Calculated properties

crystal, symmetry, method, result
W2Ga2Al2Si, C2/m, r2SCAN, rigidity modulus 110 GPa; E 272 GPa
Cr2Pt9PdFeTe20, "P3m1, trigonal", r2SCAN, mass per unit volume 9.02 g/cc; E_hull (compound itself excluded from the hull) 61 meV atom⁻¹; cohesive energy (E_coh) 3.77 eV atom⁻¹; DOS at the Fermi level 0.37 per eV per atom